Simulation summary

When a surface O atom (bonded to 3 Zr, and to C of the adsorbate; 1.2 Å below the adsorbate-free surface's top heavy atom) beside intact adsorbed CO2 on monoclinic ZrO$_{2}$($\bar{1}$11) hydroxylated to 4.5 bridged OH groups/nm² (coverage 0.75 per nm²) is calculated with r2SCAN on r2SCAN+rVV10 geometries (remark: a bond of the surface opens), the O Bader charge (ground state) is -1.30 e and the Bader charge of O with the core hole (hole charge included) is -0.78 e.

We ran r2SCAN on r2SCAN+rVV10 geometries on a surface O atom (bonded to O and 3 Hf; 2.8 Å below the adsorbate-free surface's top heavy atom) beside reacted F2 (split into 2 × F (on Hf)) on fluorinated monoclinic HfO2(001), with 7.6 bridging F per nm² (coverage 0.95 per nm²) (remark: one of several forms of this termination; the surface is metastable, as it has a lower form; other products may be lower) and found that its O Bader charge (ground state) is -0.76 e.

We ran r2SCAN on r2SCAN+rVV10 geometries on an O atom (in C6H14O3V; bonded to V; accepting an H bond from O) of the adsorbed product of the step O-H* + VO(OiPr)3 → O-VO(OiPr)2* + iPrOH on hydroxylated α-Al2O3(0001), with 15.3 bridging OH per nm² (coverage 0.73 per nm²) (remark: the product may have lower forms; less sure, as electrons probably drifted into a level that the hole pulls down) and found that its Bader charge of O with the core hole (hole charge included) is -0.54 e and its Bader electron gain ΔN of the adsorbate in response to core ionization (overestimates the transferred charge) is 0.33.

We ran r2SCAN on r2SCAN+rVV10 geometries on a surface O atom (bonded to 3 La, and to Al of the adsorbate; 0.3 Å below the adsorbate-free surface's top heavy atom) beside the adsorbed product of the step O-H* + AlCl3 → O-AlCl2* + HCl on hydroxylated (0001) surface of hexagonal La$_{2}$O$_{3}$ with 10.0 OH groups per nm² (coverage 0.83 per nm²) (remark: one of several forms of this termination; the surface is metastable, as it has a lower form; the product may have lower forms) and found that its O Bader charge (ground state) is -1.52 e.

When an O atom (in C4H12NO3Si; bonded to 2 O) of the adsorbed product of the step O-SiMe2(NMe2)* + O3 → O-SiMe(NMe2)(OOOMe)* (earlier: SiMe2(NMe2)2 binds at O-H and loses NMe2 as HNMe2) on SiO$_{2}$(101) (α-cristobalite, single SiOH: 4.9 nm⁻²) (coverage 0.61 per nm²) is calculated with r2SCAN on r2SCAN+rVV10 geometries (remark: the product may have lower forms), the O Bader charge (ground state) is -0.07 e.

When Mg on Hf's site next to Si on Hf's site in HfZrO4 (space group Pc) (polar orthorhombic phase, Hf and Zr in alternate (001) planes, charge -2) is calculated with r2SCAN, the O Bader charge (one atom, 1.0 Å from the defect center) is -1.54 e, the O Bader charge (one atom, 1.6 Å from the defect center) is -1.54 e, the mean Bader charge per atom for 2 O atoms lying 2.2 Å from the defect center is -1.52 e, the O Bader charge (one atom, 2.6 Å from the defect center) is -1.36 e, the O Bader charge (one atom, 2.9 Å from the defect center) is -1.28 e and the Zr Bader charge (one atom, 3.1 Å from the defect center) is 2.64 e.